Simulation summary

La₃Pd₂Ag(112̄0) (space group R3̄c), film 7.7 angstroms in thickness by DFT-PBEsol (remark: doubtful: the cells may differ in a second way, such as a distortion that only some of them made, so their differences needn't come from the stated change) => γ_surf 0.86 J m-2
Y₃CuO(100) (space group Cmcm), film 7.1 angstroms in thickness by DFT-r2SCAN => γ_surf 1.20 J m-2
LaNiCuSi2 (space group I-4m2), (100) surface, 6.1 Å film by HISS (remark: doubtful: it includes the strain energy of another functional's geometry) => γ_surf 1.63 J m-2
Au₅Ag₆Sn(001) (space group Immm), film 18.4 angstroms in thickness by r²SCAN+SOC (remark: doubtful: it includes the strain energy of another functional's geometry) => γ_surf 1.10 J m-2
KCaBrI₂(010) (space group P2₁/m), film 9.2 angstroms in thickness by r²SCAN+D3(BJ) (remark: doubtful: it includes the strain energy of another functional's geometry) => γ_surf 0.27 J m-2
Zr₂TiAl(110) (space group Fm3̄m), film 4.8 angstroms in thickness by r²SCAN+D3(BJ)-ATM => γ_surf 1.85 J m-2
CaCo₂SiP(100) (space group I4mm), film 3.8 angstroms in thickness by DFT-PBEsol => γ_surf 1.84 J m-2
La₂ZnVO₆(112̄0) (space group R3̄), film 8.4 angstroms in thickness by r²SCAN+D3(BJ) (remark: doubtful: it includes the strain energy of another functional's geometry) => γ_surf 1.27 J m-2
Sc₂GaSn₃(001) (space group I4₁/amd), film 22.6 angstroms in thickness by DFT-r2SCAN => γ_surf 0.90 J m-2
TiV₂C₂(112̄0) (space group R3̄m), film 10.3 angstroms in thickness by MACE-MPA-0 (machine-learned potential) => γ_surf 2.90 J m-2
Pt₅Cu(010) (space group Cmmm), film 17.4 angstroms in thickness by EAM (force field) => γ_surf 2.46 J m-2
Cu₈P(100) (space group I4/mmm), film 3.8 angstroms in thickness by vdW-DF2 (remark: doubtful: it includes the strain energy of another functional's geometry) => γ_surf 1.25 J m-2
Zr₃Fe₂Au(101) (space group P4/mmm), film 8.9 angstroms in thickness by EAM (force field) => γ_surf 1.98 J m-2
CaMgIn(100) (space group P4/nmm), film 13.4 angstroms in thickness by r²SCAN+SOC (remark: doubtful: it includes the strain energy of another functional's geometry) => γ_surf 0.79 J m-2
MgSc4PtCu2 (space group R-3m), (10-10) surface, 6.7 Å film by DFT-PBEsol => γ_surf 1.45 J m-2
Ir₂Rh(100) (space group I4/mmm), film 6.7 angstroms in thickness by DFT-PBEsol => γ_surf 3.18 J m-2
Pb3SnSe4 (space group I4/mmm), (100) surface, 12.1 Å film by DFT (LDA) (remark: doubtful: it includes the strain energy of another functional's geometry) => γ_surf 0.26 J m-2
SrRhZnIn(112̄0) (space group R3m), film 4.4 angstroms in thickness by r²SCAN+D3(BJ) => γ_surf 0.97 J m-2
Ta₁₀W(100) (space group C2/m), film 17.5 angstroms in thickness by DFT-HSE06 (remark: doubtful: it includes the strain energy of another functional's geometry) => γ_surf 2.87 J m-2
VWMoRu(110) (space group F4̄3m), film 8.7 angstroms in thickness by MS1 (remark: doubtful: it includes the strain energy of another functional's geometry) => γ_surf 2.99 J m-2
AgCl (silver chloride) (space group R3m), (112̄0)-oriented surface, film 8.4 angstroms in thickness by DFT-PBEsol => γ_surf 0.05 J m-2
vacancy-ordered double perovskite cesium zirconium chloride(110), film 14.6 angstroms in thickness by DFT-r2SCAN => γ_surf 0.11 J m-2
Hf3ZrBi2As2 (space group P3m1), (11-20) surface, 7.8 Å film by DFT-PBEsol => γ_surf 1.47 J m-2
Ru5Rh (space group R32), (10-10) surface, 4.0 Å film by DFT-r2SCAN => γ_surf 3.24 J m-2